## O⁻ + MoS₂ dissociation channel of isolated MoOS₂⁻
ωB97M-V//ωB97X-D3(BJ) results
remark: not checked against measurements; unsure, as CCSD(T) disagrees
fragmentation energy at 0 K: 7.84 eV

## gaseous Si(SiMe3)Cl2, name: dichloro(trimethylsilyl)silicon
r2SCAN-D4//ωB97X-D3(BJ) results
adiabatic ionization energy (AIE): 6.83 eV

## the aqueous cleavage of the Si-O bond of Si(OSiH3)2(SiH3)-OSiH3 (a cluster model of silicon's native oxide) by water, 3 further explicit waters, in pure water, associative path
LC-ωPBE-D3(BJ)/SMD//B3LYP-D4 results
remark: this method missed its lab check
ΔG of the reactant complex vs. separated reactants (25 °C): 27.9 kJ mol⁻¹
Gibbs activation energy ΔG‡ of TS1 measured from the separate reactants (2 H transfers with formation of the Si-O bond, 25 °C): 94.5 kJ mol⁻¹
G(adduct intermediate) − G(separated reactants) at 25 °C: 80.7 kJ mol⁻¹
Gibbs free energy of the product complex relative to the separated reactants at 25 °C: 32.7 kJ mol⁻¹

## AlP [F-43m], S on P's site at the intrinsic stacking fault on (111), charge +1, relative to its site in the bulk on the polar fault's lower-energy side
PBEsol on rescaled r2SCAN geometries (VASP) results
remark: not checked against measurements; uncertain by about 0.005 eV from the potential step across the fault
E_site (hexagonal stacking, 0.4 Å from the fault midplane toward the anion face): 0.046 eV
site energy at 2.8 Å from the fault center toward the cation face (hexagonal stacking): 0.010 eV
site energy ΔE in a cubic stacking environment, 5.9 Å from the centre of the planar defect towards the cation-terminated face: 0.001 eV

## a Ge dangling bond (backed by two O and one Ge) near the interface of GeO2 on Ge(001) (model 2), 1.1 Å into the amorphous GeO2 from interface 1, total charge 0, reaction: Ge• + H2O → Ge-OH + H
LC-ωPBE results
remark: one path at one site in one model; the released atom ends up bonded, not free; an end point may not be fully relaxed; may include a change elsewhere in the stack; more than one step, with one saddle converged; the path dips below its start; not checked against measurements
activation barrier in the forward direction: 1.20 eV

## the reaction Mo(CH3C(CH2)(CH3)N)* → Mo* + CH3C(CH2)(CH3)N* on Mo(110)
rev-vdW-DF2 results
remark: this method missed its lab check; an earlier saddle may be higher
activation barrier relative to the adsorbed reactant: 0.30 eV

## substitutional F on the O site in amorphous Ga-Zn-O (Ga:Zn = 1:5), 3-fold O site, pre-defect distances 1.80/1.82 Å to Ga and 1.96 Å to Zn
HISS results
remark: a learned potential made the glass; not checked against measurements; one site in one model; the ion has left its site, so it's more like an interstitial near a neutral vacancy; a lower form of another sort isn't counted
charge-state transition level (+/-) under the CBM: 0.21 eV

## the gas-phase dissociation CF3COOH → CF3CO + OH, parent molecule: trifluoroacetic acid
ωB97M-V//ωB97X-D3(BJ) results
remark: not checked against measurements
ΔE_diss(0 K): 4.67 eV

## NH₂/NH-terminated β-Si₃N₄(0001) (6.0 NH₂ nm⁻², 6.0 NH nm⁻²), band of the N-H stretch of weakly hydrogen-bonded NH bonded to two Si (mixed with the antisymmetric N-H stretch of NH2 bonded to Hf and Si; one mode per cell) at the reacting site after the step N-H* + Hf(NMe2)4 → N-Hf(NMe2)3* + HNMe2, slab model with a cell area of 1.5 nm²
PBEsol results
remark: not checked against measurements; the product may have lower forms
IIR per cell (E ⊥ surface): 4.8 km/mol

## ferroelectric orthorhombic O₂Zr, Cl-for-O substitution, site 4a, local environment Zr: 3, O: 1, mean bond length at the site 2.23 Å
DD-RSH-CAM results
remark: this charge state isn't settled
d_min(Cl–Zr), q = -2: 2.44 Å
displacement of Cl from the lattice site in charge state -2: 0.25 Å
d_min(Cl–Zr), q = -3: 2.44 Å
displacement of Cl from the lattice site in charge state -3: 0.27 Å

## gaseous pyridine
ωB97M-V//ωB97X-D3(BJ) results
nitrogen 2p content of the orbital vacated by vertical electron removal: 66 %
carbon 2p content of the orbital vacated by vertical electron removal: 14 %
nitrogen 2s content of the orbital vacated by vertical electron removal: 10 %
hydrogen 1s content of the orbital vacated by vertical electron removal: 7 %
RMS radius of the vertically ionized orbital: 1.4 Å

## diamond cubic Si [Fd-3m], Cu on Si's site, net spin 0 μB at charge -1 and 1 μB at charge -2
HISS results
remark: the spin is unsure; a lower electronic state was found; such values missed their lab check
vertical PL energy, conduction band electron captured by the defect at q = -1: 0.20 eV
vertical optical ionization energy, electron to the conduction band, initial charge state -2: 0.56 eV
vertical transition energy for radiative hole capture, initial charge state -2: 0.86 eV
vertical absorption energy for exciting a valence band electron to the defect at charge -1: 1.23 eV

## dissociative electron capture by gaseous AlCl(SH) to give Al(SH) + Cl⁻
ωB97M-V//ωB97X-D3(BJ) results
remark: not checked against measurements
0 K thermochemical limit for the reaction: -0.42 eV

## gas-phase reaction SeMe(iBu) → SeMe + iBu
a collision-limit estimate on PBE0-D3(BJ) results
remark: not checked against measurements
upper limit of log10 k∞ (k∞ in s⁻¹) at 200 °C: -8.9
upper limit of log10 k∞ (k∞ in s⁻¹) at 300 °C: -4.0
upper limit of log10 k∞ (k∞ in s⁻¹) at 400 °C: -0.6

## pristine Cu(111) compared to a-HfO₂ with a surface OH density of 6.7 per nm², initial uptake of tetrakis(tert-butoxo)hafnium after the inhibitor bis(dimethylamino)dimethylsilane (100 Pa; a full layer wherever it stays), partial pressure of the precursor: 10 Pa
transition-state theory on optB88-vdW//r2SCAN+rVV10 (no better than guessing on published processes) results
remark: r2SCAN+rVV10 missed its lab check on sticking probabilities; first steps on ideal surfaces, not a film's selectivity; one patch of a glass that a learned potential made; the limits are for a further step that takes 1 s or no time; this approach missed its lab check on selectivity; uptake on HfO2 is rough
lower bound on log10(r_uptake on Cu(111) / r_uptake on HfO₂) at 150 °C: -0.5
lower bound on log10(r_uptake on Cu(111) / r_uptake on HfO₂) at 250 °C: 5.8
lower bound on log10(r_uptake on Cu(111) / r_uptake on HfO₂) at 350 °C: 3.0
upper bound on log10 of the uptake-rate ratio, Cu(111) to HfO₂, at 150 °C: 9.6
upper bound on log10 of the uptake-rate ratio, Cu(111) to HfO₂, at 250 °C: 8.8
upper bound on log10 of the uptake-rate ratio, Cu(111) to HfO₂, at 350 °C: 7.4

## zinc-blende BN, Ru interstitial, at the lowest point of the migration energy curve
PBEsol results
remark: not checked against measurements
ΔV_rel (q = +2, EF = EV): 22.2 Å^3
relaxation volume ΔV_rel of the +2 charge state, Fermi energy at the conduction band edge: 23.1 Å^3

## bare NiAl(110) surface, surface Ni atom (bonded to 6 Al and 4 Ni, and to Si of the adsorbate; 0.1 Å below the adsorbate-free surface's top heavy atom) beside reacted Si2Cl6 (split into Cl5Si2 (on Ni) and Cl (on Al and Ni)), 1.08 nm⁻² coverage
RPBE ΔSCF on r2SCAN+rVV10 geometries results
remark: its lab check passed, but had no case like this; other products may be lower
Ni 2p3/2 binding energy (referenced to the Fermi level, calibrated to one measured line): 853.47 eV
Ni 2p3/2 chemical shift referenced to the substrate's own Ni 2p3/2 line: 0.59 eV

## indium gallium oxide (amorphous, 3 In per 1 Ga), In atom (bonded to 6 O; 3.71 Å from the defect) at an O vacancy holding one H (charge -1; as H on metal; the missing O was bonded to 2 In and 2 Ga; nearest metals Ga at 2.0 Å, In at 2.2 Å, In at 2.4 Å, Ga at 2.5 Å and Ga at 3.3 Å)
r2SCAN results
remark: not checked against measurements; a learned potential made the glass; it may ionize in a larger cell; metals trap two of the electrons, and in HSE06 such forms are almost never as stable as charge +1; includes a lasting rearrangement of the glass; without the cell's charged background, about 0.2 eV higher per unit of positive charge; with the core hole its sign may differ
In 1s BE shift (initial state only) vs. mean In BE of the defect-free film: -0.44 eV
defect-induced initial-state shift in the In 1s binding energy of the same atom: -0.15 eV

## 4H-CSi, Pt interstitial, at the lowest point of the migration energy curve
HSE06 results
remark: a rival form or path lies close; not checked against measurements
lowest of the three principal elastic dipole components, charge +2, Fermi level pinned to the VBM (positive = lattice dilation): 23.0 eV
second-largest principal value of the elastic dipole tensor Pij at q = +2 with the Fermi level at the valence band edge (positive sign for expansion): 29.7 eV
highest principal component of the elastic dipole tensor, P_max (charge state +2, Fermi level at the valence band maximum, positive for expansion of the host): 47.4 eV

## α-cristobalite SiO₂(101) surface with 4.9 single silanol groups per nm², N atom (in C3H10NOSi; bonded to 2 C and Si; accepting an H bond from O) of the adsorbed product of the step O-SiMe2(NMe2)* + H2O → O-SiMe(NMe2)(OH)* + CH4 (earlier: SiMe2(NMe2)2 binds at O-H and loses NMe2 as HNMe2), 0.61 nm⁻² coverage
r2SCAN ΔSCF on r2SCAN+rVV10 geometries results
remark: its lab check passed, but had no case like this; the product may have lower forms
N 1s BE (vs. E_vac of the adsorbate-free surface, one-point calibration to experiment): 404.25 eV

## OH-terminated amorphous Al₂O₃ (7.2 OH nm⁻²), reaction O-H* + MoCl5 → O-MoCl4* + HCl at a full inhibitor layer of pyrrole (bound by pyrrole + OH* → C4H4N* + H2O; 2.7 per nm²), less one molecule per cell,, 1.11 nm² periodic slab model
r2SCAN+rVV10 results
remark: not checked against measurements; one patch of a glass that a learned potential made; the separated products may be too high; the slab has a lower form
reaction energy from the separated reactants to the separated products: -1.05 eV

## the reaction SiH3I* → SiH3* + I* on Si-terminated MnP-type RhSi(011) (axes b < a < c)
harmonic transition-state theory on optB88-vdW//rev-vdW-DF2 results
remark: the same calculation in rev-vdW-DF2 missed its lab check on barriers; no saddle was found on the path
log₁₀(k_−1/s⁻¹), reverse step, per site with θ = 1 for each reacting adsorbate, T = 300 °C: 3.0
log10 of the reactive sticking coefficient at 300 °C: 0.0

## perovskite (SrTiO₃)_8 containing 4 substitutional Ba at Sr positions, one quasi-random cell, (111) film at +2% biaxial strain, space group Cc, pseudocubic axes a ≤ b ≤ c
LDA results
remark: not checked against measurements; for one orientation of the dopants; omits the quantum motion that keeps real SrTiO3 non-polar; includes local shifts around the defects
average polar displacement of Ti along a: 0.081 Å
average b-axis polar displacement of titanium atoms: 0.081 Å
polar displacement parallel to c averaged over titanium sites: 0.102 Å

## amorphous In-Ga-Zn oxide (In:Ga:Zn = 2:2:1), In atom (bonded to 4 O at 1.99 to 2.12 Å), defect-free, quenched sample 8
LAK on r2SCAN geometries results
remark: such values missed their lab check, which had only other elements; a learned potential made the glass; the sign means little, as η is near 1
¹¹⁵In NQCC (C_Q): -337 MHz

## the reaction Ta(cyclo[CCHCHCHCH])* → Ta* + cyclo[CCHCHCHCH]* on Al-terminated Al3Ta(110)
RPBE//rev-vdW-DF2 results
remark: only an estimate, as no saddle converged
activation barrier relative to the adsorbed reactant: 2.50 eV

## hexagonal Bi₂GaLa [#191], at the r2SCAN equilibrium geometry
HSE06 + Boltzmann transport with a constant mean free path results
remark: the same calculation in r2SCAN missed its lab check; without dispersion, so weakly bound layers or chains may lie too far apart; so anisotropic that a polycrystal's value can lie far from the mean
effective carrier density derived from the magnitude of the averaged Hall coefficient at 295 K: 0.604 ×10²² cm⁻³
ratio of Hall mobility to mean free path (in nm) at 295 K: 3.14 cm²/Vs

## the gas-phase reaction InCl2(NHMe) → InCl2 + NHMe
ωB97M(2)//PBE0-D3(BJ) results
remark: not checked against measurements
bond dissociation enthalpy (BDE) at 298 K: 263.6 kJ mol⁻¹

## wurtzite Al₀.₇₅Sc₀.₂₅N doped with Zn on 18.8% of cation sites and charge-compensated by vacancies on 6.25% of the N sites, zero pressure, one Al₂₇Sc₁₂Zn₉N₄₅ SQS
r2SCAN results
static relative permittivity εr normal to c at constant strain: 9.26
clamped static relative permittivity along the c axis: 13.23

## twofold-coordinated N with a dangling bond (bonded to two Si) near Si₃N₄/Al₀.₂₅Ga₀.₇₅N interfaces on polar Al₀.₂₅Ga₀.₇₅N faces, 3.3 Å into the amorphous Si3N4 from interface 2, the N face, (000-1), of Al0.25Ga0.75N against Si3N4, total charge 0, reaction: N• + H2 → N-H + H
LC-ωPBE results
remark: one path at one site in one model; the released atom ends up bonded, not free; an end point may not be fully relaxed; the reactants have a lower arrangement; not checked against measurements
initial-state energy on the reaction path, measured from the bare neutral dangling bond and isolated H₂: 0.55 eV

## CH₂⁻ + CHCl fragmentation channel in DEA to gaseous C₂H₃Cl, parent molecule: chloroethylene
PBE0-D3(BJ)//ωB97X-D3(BJ) results
remark: not checked against measurements; a ground state's spin is unsure
0 K thermochemical limit for the reaction: 6.54 eV

## dissociative electron attachment to gas-phase RhOI₂ yielding RhOI⁻ + I
PBE0-D3(BJ)//ωB97X-D3(BJ) results
remark: not checked against measurements
0 K thermochemical limit for the reaction: -0.89 eV

## thermal ALD of MoSi₂ on the Si-terminated (112) face of MoSi₂ in its tetragonal structure (MoF₆ pulse then SiH₃Cl pulse), doses: 10 Pa for 2 s then 100 Pa for 10 s, with 5 s purges
a mean-field microkinetic model on r2SCAN+rVV10//rev-vdW-DF2 (worse than guessing on published processes) results
remark: this model missed its lab check; some by-products' volatility is assumed; saturation is unsure, as dense layers rebuild the surface; no growth of MoSi2; that may be false, as this functional puts deposition too far uphill
net Mo GPC at 300 °C: -0.019 atoms/nm²
net Si GPC at 300 °C: -0.038 atoms/nm²
net Mo GPC at 400 °C: 0.084 atoms/nm²
net Si GPC at 400 °C: 0.028 atoms/nm²